First-principles data

| Formula | Symmetry | System | Method | Remark | Result |
|---|---|---|---|---|---|
| amorphous In-Ga-Zn oxide (In:Ga:Zn = 1:4:1) | - | O atom (bonded to 1 In and 2 Ga; 2.96 Å from the defect) at an O vacancy holding two H (charge +2; as one H on metal and a hydroxyl; the missing O was bonded to 3 Ga; nearest metals Ga at 1.5 Å, Zn at 2.9 Å, Ga at 3.0 Å, Ga at 3.0 Å and Ga at 3.0 Å) | LAK on r2SCAN geometries | such values missed their lab check; a learned potential made the glass; includes a lasting rearrangement of the glass | quadrupole coupling C_Q of ¹⁷O 3.16 MHz |
| an adatom of Al on free-standing monolayer SnO | - | - | rev-vdW-DF2 | the same atoms are lower as another defect; depends on the cell's size; not checked against measurements | formation energy when neutral (from fcc Al) 1.04 eV |
| the reaction Mo(CH2CHCHCH2)3* + O* → Mo(CH2CHCHCH2)2(CH2CHCCH2)* + OH* on Mo(110) precovered with 9.1 O per nm² | - | 1.75 nm² cell | harmonic transition-state theory on optB88-vdW//rev-vdW-DF2 | the same calculation in rev-vdW-DF2 missed its lab check on clean surfaces' barriers; may be too fast, as any rise to the separated fragments isn't counted | log10 of the forward rate constant in s⁻¹ (200 °C, per site at unit coverages) 1.5; log10 of the forward rate constant in s⁻¹ (300 °C, per site at unit coverages) 3.9; log10 of the forward rate constant in s⁻¹ (400 °C, per site at unit coverages) 5.6 |
| amorphous In-Ga oxide (In:Ga = 1:2) | - | In atom (bonded to 5 O; to 6 O without the defect; 2.30 Å from the defect) at an O vacancy with one H 2.7 Å away (charge -1; as H on metal; the missing O was bonded to 1 In and 2 Ga; the metals nearest to the vacant site are Ga at 0.8 Å, In at 2.3 Å, Ga at 2.8 Å, Ga at 3.2 Å and Ga at 3.5 Å) | r²SCAN | such values missed their lab check, which had only other elements; a learned potential made the glass; metals trap two of the electrons, and in HSE06 such forms are almost never as stable as charge +1; the sign means little, as η is near 1 | quadrupole coupling C_Q of ¹¹⁵In -156 MHz; field-gradient asymmetry η 0.99 |
| A-lanthanum oxide | - | Hf–O complex (Hf_La–O_i), charge 0, spin 1/2, about Cs symmetry, nucleus: La with 7 O at 2.37 to 2.72 Å, 2.42 Å from the atom with the most spin | HSE | this charge is never the stable one | net spin on the atom (in its Voronoi cell) 0.015 electrons; net s spin on the atom (in its PAW sphere) 0.002 electrons; net p spin on the atom (in its PAW sphere) 0.008 electrons; net d spin on the atom (in its PAW sphere) 0.003 electrons; net f spin on the atom (in its PAW sphere) 0.002 electrons |
| α-alumina | - | Ge–vacancy complex (Ge_Al–V_O), net spin 0 μB at charge +3 and 1 μB at charge +2, in a metastable form at charge +3 | DD-r2SCAN | one charge is never the lowest (negative U); the pair isn't bound at some charges | mass-weighted displacement ΔQ between the charge states (+3/+2) 2.82 amu^½ Å; largest displacement of an atom between the charge states (+3/+2) 0.28 Å |
| Ru(0001) covered by a quarter monolayer of hcp-hollow O in a (2×2) structure | - | band of the skeletal bend at CH bonded to two C and Pt (mixed with the rock of CH2 bonded to C and Ru; antisymmetric Pt-C stretch of CH3 bonded to Pt; one mode per cell) at the reacting site after the step Pt(MeCp)Me3 → C9H15Pt* + H* (Pt(MeCp)Me3 dissociates at a C-H bond of the ring's methyl), 1.0 nm² cell | r2SCAN+rVV10 | such values missed their lab check in r2SCAN+rVV10; the product may have lower forms | harmonic wavenumber 578 cm-1 |
| β-Si3N4(0001) surface with 6.0 NH2 groups and 6.0 NH groups per nm² | - | etch step (*N)2HfF2 + HF(g) → (*N)HfF3 + *NH (HF breaking the Hf-N back bond; once the site has reacted with 1 HF; Hf in place of the reacting Si atom; the site also has a dative bond to *NH; the site also has a dative bond to *NH2), 1.50 nm² cell | r2SCAN+rVV10 | not checked against measurements; other bonds change too | reaction energy (from the separated reactants to the product, at the best site found) -1.50 eV |
| wurtzite AlN | P63mc | Si on Al's site next to Zr on Al's site, charge 0, spin 1, about C1 symmetry, nucleus: Al with 4 N at 1.87 to 1.92 Å, 2.88 Å from the atom with the most spin | HSE | - | quadrupole coupling eQVzz/h of ²⁷Al -2.14 MHz; field-gradient asymmetry η 0.32; net spin on the atom (in its Voronoi cell) 0.053 electrons; net s spin on the atom (in its PAW sphere) 0.002 electrons; net p spin on the atom (in its PAW sphere) 0.002 electrons; net d spin on the atom (in its PAW sphere) 0.011 electrons |
| 3C-gallium phosphide | - | Zn–vacancy complex (Zn_Ga–V_P), in its lowest form at each charge | HSE | not checked against measurements | transition level above the valence band top at a hydrostatic volume change of -1.5% (0/-1) 1.524 eV; transition level above the valence band top at a hydrostatic volume change of +1.5% (0/-1) 1.592 eV; transition level above the valence band top at -2% biaxial strain in the (001) plane in the most favourable orientation (0/-1) 1.363 eV; transition level above the valence band top at +2% biaxial strain in the (001) plane in the most favourable orientation (0/-1) 1.446 eV; transition level above the valence band top at -1% strain under uniaxial stress along [110] in the most favourable orientation (0/-1) 1.464 eV; transition level above the valence band top at +1% strain under uniaxial stress along [110] in the most favourable orientation (0/-1) 1.526 eV |
| NF3 adsorbed on GaN(0001), with NH2 on three in four of the top Ga atoms and NH3 on the rest | - | coverage 0.95 per nm², intact | r2SCAN+rVV10 | the slab has an unscreened polarization field | net Bader charge on the adsorbate -0.02 e; vacuum level shift on adsorption 0.04 eV |
| the aqueous reaction H2O + Si(OH)3(Si(GeH3)2(SiH3)) → Si(OH)4 + SiH(GeH3)2(SiH3) | - | undissociated molecules at 1 mol/L in pure water, no explicit solvent | ωB97M-V/SMD//B3LYP-D4 | checked against only a few measurements | Gibbs energy of reaction at 25 °C -114.5 kJ/mol; electronic energy of reaction -93.0 kJ/mol |